DFT results

Crystal	Space group	System	Functional	Remark	Result
Ta4Al2CN	P-3m1, #164	P dopant on a N site, 1 in 4	DFT (LDA)	doubtful: it includes the strain energy of another functional's geometry	energy of substitution 3.36 eV
Zr2TiSi2	P4/mbm, #127	-	DFT (LDA)	-	density of states within about 0.2 eV of the Fermi energy 1.016 states/eV per atom
Ni6SnSe2	I4mm, #107	(1 0 0) surface, 3.6 Å film	DFT-HSE06	-	workfunction 4.61 eV
ordered MoReS2.5Te1.5	Pm, #6	neutral Te-site vacancy (site 1 of 3), 48-atom cell, from the pure elements	optB88-vdW	doubtful: it includes the strain energy of another functional's geometry	formation energy E_f 0.86 eV
TaNbMoP3	Amm2, #38	neutral Mo-on-Ta antisite, 30-atom cell	r2SCAN+SOC	-	density of states within about 0.4 eV of the Fermi energy 0.329 states/eV per atom
ordered BaSe0.5Te0.5	Pmmn, #59	(0 1 0) surface, 13.5 Å film	DFT-PBEsol	-	calculated band gap E_g 1.52 eV
ZrIn7S8	P1	middle pair	DFT-r2SCAN	doubtful: the reference from which the result counts may be unsound	pairwise interaction energy ΔE_int (positive = repulsive) -0.963 eV
Sc3As2	Pnma	(010) surface, 7.7 Å film	DFT-r2SCAN	-	surface energy γ 1.50 J/m^2